Computed values

With r2SCAN meta-GGA, we obtain for rhombohedral AsCo3O8 in No. 166 (P = 5 GPa) a cell volume per atom of 9.9 Å3/atom.

Calculations on trigonal Al2MgO6Sn in No. 164 (P = 3 GPa) with PBEsol+D3 yield a cell volume per atom of 10.6 Å3/atom.

Calculations on Ga2Al2N3P in R3m (-0.5% biaxial strain in the (0001) plane) with SG4 yield a DOS near E_F (about ±0.2 eV) of 0.106 states/eV per atom.

Calculations on hexagonal CuIn4Ni7 in No. 187 with MACE-MPA-0 (machine-learned potential) (remark: without LO-TO splitting) yield a highest-frequency Γ mode without LO–TO splitting of 225 cm^-1.

With PET-OMAD-S+D3(BJ) (machine-learned potential), we obtain for trigonal Ga6SSe5 in No. 156 a c44 of 14.78 GPa and a Hill-averaged Poisson ratio of 0.250.

With HSE06 hybrid DFT, we obtain for rhombohedral In6O12W in No. 148 ((10-10) biaxial strain, ε = +0.8%) a calculated band gap E_g of 3.60 eV.

With r2SCAN meta-GGA, we obtain for trigonal F2HfO6P2 in No. 164 an average electron effective mass of 0.95 m₀.

With HSE06 hybrid DFT, we obtain for rhombohedral SbSn in No. 160 a DOS near E_F (about ±0.2 eV) of 0.063 states/eV per atom.

Calculations on Ca2GeSe4 in Cmmm (on the lattice of Ca2SnSe4) with DFT (PBEsol) yield a reflectance at 589 nm of 20.37 %, a refractive index at 589 nm of 2.584, a k at 589 nm of 0.368, a refractive index at 193 nm of 1.518 and a k at 193 nm of 2.258.

Calculations on hexagonal ordered Ta0.5Nb0.5Co2 in No. 186 with SOGGA yield a magnetic moment of 0.41 μB/atom.

With r2SCAN+rVV10, we obtain for orthorhombic CO3Pb in No. 59 a unit cell dimension a of 5.075 Å, a b-axis length of 5.236 Å, a unit-cell parameter c of 4.533 Å, a crystallographic density D_x of 7.368 g/cm3 and an avg. NN distance r_NN of 1.560 Å. Measurements on CO3Pb (cerussite, Pnma) find a density of 6.55 g/cm³.

With TASK, we obtain for rhombohedral CaO8Rb2Se2 in No. 166 ((0001) biaxial strain, ε = -1.5%) an average electron effective mass of 0.68 m₀.

Calculations on Pd2AuAgSn4 in P-3m1 with DFT (PBEsol) yield a formation energy per atom of -0.34 eV atom⁻¹.

Calculations on tetragonal CoFe5Mn2 in No. 99 with MACE-MPA-0 (machine-learned potential) yield a G_Hill of 79.80 GPa, an isotropic Young's modulus in the Voigt–Reuss–Hill (VRH) scheme of 201.2 GPa, a c11 of 205.2 GPa, a c12 of 106.0 GPa, a c13 of 114.9 GPa and a c33 of 180.3 GPa.

Calculations on tetragonal Fe2NbNi5 in No. 139 (using the CrFe2Ni5 cell parameters) with DFT (PBEsol) yield an avg. NN distance r_NN of 2.462 Å and a mean bond length between the Nb site and its 12 nearest neighbours of 2.477 Å.

Calculations on tetragonal ordered CoNiGe0.5Si0.5 in No. 99 with HSE06 hybrid DFT (remark: doubtful) yield a cell volume per atom of 12.2 Å3/atom.